Simulation summary

Calculations on AuCu$_{2}$Mg$_{3}$Y$_{3}$ in P$\bar{6}$2m, No. 189 with r2SCAN yield a states at Fermi level with spin-orbit coupling of 0.81 per eV per atom.

Calculations on Se$_{2}$S in P1, No. 1 with r2SCAN+rVV10 yield a distance to the next valence band of 0.05 eV.

With r2SCAN+rVV10, we obtain for InP2S6 in R3 a magnetisation of 0.051 T and a spin polarisation at Fermi level of -58 %.

With HSE06, we obtain for HgAg$_{2}$I$_{3}$Br in Cm, No. 8 a theoretical band gap of 2.1 eV.

With r2SCAN+rVV10, we obtain for SnAuS$_{2}$ in R$\bar{3}$m, No. 166 a band centre from the Fermi level (filled shells, S 3p) of -4.25 eV.

With r2SCAN, we obtain for AlZnMn$_{2}$ in P4/mmm, No. 123 a quadrupole coupling size (Zn) of 10.5 MHz, a highest NQR line (Zn) of 3.16 MHz, a field gradient Vzz (Al) of 1.32 ×10²¹ V/m², a field gradient's asymmetry (Al) of 0.54, a quadrupole coupling size (Al) of 4.67 MHz and a highest NQR line (Al) of 1.33 MHz.

Calculations on TaPaK$_{2}$O$_{6}$ in P4mm, No. 99 with r2SCAN yield an electrons per atom (filled shells, K 3p) of 6.0, a band centre from the valence band top (filled shells, K 3p) of -11.65 eV, an electrons per atom (filled shells, Pa 6d) of 1.7, a band centre from the valence band top (filled shells, Pa 6d) of -2.98 eV, an electrons per atom (filled shells, Pa 5f) of 1.5 and a band centre from the valence band top (filled shells, Pa 5f) of -1.81 eV.

With r2SCAN+U, we obtain for MnVP2O7 in C2 an electron mass (at 5° from [101]) of 0.48 m_e, an electron mass (along b) of 0.50 m_e and an electron mass (at 21° from c) of 0.53 m_e.

With r2SCAN+U+rVV10, we obtain for Co$_{2}$CsSbBr$_{8}$ in R$\bar{3}$, No. 148 a nearest neighbours (Co–Br) of 2.34 Å, a nearest neighbours (Sb–Br) of 2.81 Å and a nearest neighbours (Cs–Br) of 3.86 Å.

Calculations on Sn$_{4}$Ni in Ccce, No. 68 with r2SCAN yield a mean Bader charge (Ni) of -0.49 e and a mean Bader charge (Sn) of 0.12 e.

Calculations on Au$_{2}$ZrSc$_{2}$ in P4/mbm, No. 127 with r2SCAN yield an absorption of a small sphere in water (400 to 700 nm) of 23 μm²/μm³ and an absorption of a small sphere in water (700 to 1350 nm) of 4.2 μm²/μm³.

With r2SCAN, we obtain for Mg$_{6}$Ac$_{2}$Si$_{3}$ in P$\bar{6}$2m, No. 189 a states at Fermi level with spin-orbit coupling of 0.12 per eV per atom.

Calculations on Ir$_{2}$YbBaN$_{2}$ in P$\bar{4}$m2, No. 115 with r2SCAN yield a net moment of 0.1 μB per atom.

With r2SCAN, we obtain for YFe4Si in Cmmm a bulk modulus of 128 GPa.

With r2SCAN, we obtain for SnLaCa in P4/nmm, No. 129 a site moments (Ca) of 0.14 μB, a site moments (La) of 0.26 μB and a site moments (Sn) of -0.07 μB.

Calculations on olivine iron(III) phosphate in Pnma, No. 62 with r2SCAN+U yield an electrons per atom (filled shells, Fe 3d) of 5.6, a band centre from the valence band top (filled shells, Fe 3d) of -5.69 eV, an electrons per atom (filled shells, P 3p) of 1.0, a band centre from the valence band top (filled shells, P 3p) of -5.07 eV, an electrons per atom (filled shells, O 2p) of 5.1 and a band centre from the valence band top (filled shells, O 2p) of -2.93 eV.

Calculations on Ag$_{6}$Mg$_{5}$Ca in Immm, No. 71 with r2SCAN yield a field gradient Vzz (Ca) of 0.84 ×10²¹ V/m², a field gradient's asymmetry (Ca) of 0.30, a quadrupole coupling size (Ca) of 0.829 MHz and a highest NQR line (Ca) of 0.176 MHz.

Calculations on Pt$_{3}$Ba$_{4}$ in I$\bar{4}$3d, No. 220 with r2SCAN yield a mean Bader charge (Ba) of 1.18 e and a mean Bader charge (Pt) of -1.58 e.

With r2SCAN, we obtain for Ba2Pd6AlSn in C2/m an interband ε2 (0.5 eV) of 36, an interband ε2 (0.75 eV) of 28, an interband ε2 (1 eV) of 21, an interband ε2 (1.25 eV) of 19, an interband ε2 (1.5 eV) of 19 and an interband ε2 (2 eV) of 19.

Calculations on Ti$_{2}$CuTe$_{4}$ in Fd$\bar{3}$m, No. 227 with r2SCAN+rVV10 yield an electrons per atom (filled shells, Te 5p) of 4.5 and a band centre from the Fermi level (filled shells, Te 5p) of -3.15 eV.

With r2SCAN+U, we obtain for PuNiBaO$_{6}$ in P2$_{1}$/c, No. 14 an energy of formation of -2.3 eV per atom.

With r2SCAN, we obtain for Rh$_{4}$La$_{4}$Ge$_{3}$ in C2/c, No. 15 an electrons per atom (filled shells, Ge 4s) of 1.3, a band centre from the Fermi level (filled shells, Ge 4s) of -8.90 eV, an electrons per atom (filled shells, Ge 4p) of 2.8 and a band centre from the Fermi level (filled shells, Ge 4p) of -2.80 eV.

Calculations on TcLiNaF$_{6}$ in P$\bar{3}$1c, No. 163 with r2SCAN yield a theoretical least direct gap of 4.25 eV.

With r2SCAN, we obtain for Ru$_{5}$CrSi$_{4}$ in P4/mmm, No. 123 a net moment of 0.0 μB per atom.